Calculated properties

an isolated Co adatom at a close-packed step edge of Mo(110) was studied in DFT-PBEsol (remark: the same calculation in r2SCAN+rVV10 missed its lab check on barriers; functionals disagree on its spin), where its hopping barrier on the upper terrace equals 0.567 eV, its hopping barrier along the step's foot equals 0.591 eV, its barrier for descending the step by a hop, from its upper edge equals 1.098 eV, its Ehrlich-Schwoebel barrier by a hop (descent saddle less terrace saddle) equals 0.779 eV, its barrier for descending the step by exchange, from its upper edge equals 0.875 eV and its Ehrlich-Schwoebel barrier by exchange (descent saddle less terrace saddle) equals 0.556 eV. The band of the O-H stretch of OH bonded to Hf (one mode per cell) at the reacting site after the step Hf-O-H* + AlMe3 → Hf-O-AlMe2* + CH4 (earlier: HfCl4 binds at O-H and loses Cl as HCl, then H2O replaces the grafted group's Cl with OH, releasing HCl (three times)) on α-cristobalite SiO2(101) with 4.9 single silanols per nm² (1.6 nm² cell) was studied in rev-vdW-DF2 (remark: the product may have lower forms), where its mean length of the stretching bonds equals 0.968 Å. Within ωB97M-V/SMD//B3LYP-D4, the aqueous cleavage of the Ga-N bond of GaCl2(H2O)-NHGa(OH)2(H2O) (a cluster model of GaN) by H2O2 (keeping its O-O bond) (3 further explicit waters, etchant at 1 mol/L, a path on which the metal first binds the new group) (remark: this method missed its lab check; the metal has fewer neighbors than in many solids, so may react far more easily than its film; the metal may hold too few waters; ωB97M-V's barriers on metals are below measured ones; forms with a further bridge, which can be much lower, were left out) is found to have a gas-phase electronic part of the Gibbs energy barrier at 25 °C of -48.6 kJ/mol, a continuum solvation part of the Gibbs energy barrier at 25 °C of 43.9 kJ/mol, a zero-point part of the Gibbs energy barrier at 25 °C of 11.8 kJ/mol, a thermal enthalpy part of the Gibbs energy barrier at 25 °C of -4.7 kJ/mol and an entropic (-TΔS) part of the Gibbs energy barrier at 25 °C of 67.5 kJ/mol. Within RPBE on r2SCAN geometries, Ag migration by the vacancy mechanism in ZrB2 (P6/mmm) (on Zr's site, paired with a vacancy of Zr, rich limits set by the pure elements or spontaneous vacancies, ignoring other compounds) (remark: the same calculation in r2SCAN missed its lab check; may not be converged with the cell's size; diffusion in real samples may be far faster) is found to have an activation energy of diffusion with equilibrium vacancies (Zr-rich) of 9.53 eV and an activation energy of diffusion with equilibrium vacancies (B-rich) of 6.54 eV. the reaction Si2H6* → 2 SiH3* on Si-terminated CoSi2(111) precovered with 3.4 acac per nm² (1.49 nm² cell, acac: acetylacetonate) was studied in rev-vdW-DF2 (remark: this method missed its lab check on clean surfaces' barriers; the layer has a lower arrangement that the search missed; the barrier may be too high, as the path starts above the reactants' lowest state; the surface itself rearranges; the layer rearranges into a higher form than its reference, and a lower one may exist; the barrier may be too low, as DFT didn't follow the whole path), where its activation barrier from the adsorbed reactant equals 1.70 eV and its energy of the transition state relative to the gas-phase reactant equals 1.43 eV. A vanadium substitutional on Ge in rutile GeO₂ (charge -1, spin 1, about D2h symmetry, nucleus: Ge with 6 O at 1.84 to 1.93 Å, 2.87 Å from the atom with the most spin, mean of 2 alike) was studied in DD-PBE0 on HSE06 geometries, where its quadrupole coupling eQVzz/h of ⁷³Ge equals -25.3 MHz and its net spin on the atom (in its Voronoi cell) equals 0.007 electrons. Within transition-state theory on PBEsol with r2SCAN+rVV10's prefactor, an isolated Ag adatom at the A-type step (square microfacet) of Al(111) (remark: the same calculation in r2SCAN+rVV10 missed its lab check on barriers) is found to have a rate per path of descending the step by a hop (25 °C) of 6.6e+08 s⁻¹, a rate per path of descending the step by a hop (100 °C) of 3.1e+09 s⁻¹, a rate per path of descending the step by a hop (250 °C) of 1.9e+10 s⁻¹ and a rate per path of descending the step by a hop (400 °C) of 5e+10 s⁻¹. V_O–S complex near the a-SiO₂/a-InGaZnO₄ interface (1.6 Å into the a-SiO₂ from interface 1) was studied in DFT-r2SCAN (remark: one site in one model; not checked against measurements), where its binding energy (positive if bound) relative to a free S atom (charge 0 before and after) equals 5.26 eV, its binding energy (positive if bound) relative to a free S atom (Fermi level at the VBM of amorphous InGaZnO4) equals 0.83 eV, its binding energy (positive if bound) relative to a free S atom (Fermi level at mid-gap of amorphous InGaZnO4) equals 2.34 eV and its binding energy (positive if bound) relative to a free S atom (Fermi level at the CBM of amorphous InGaZnO4) equals 3.85 eV.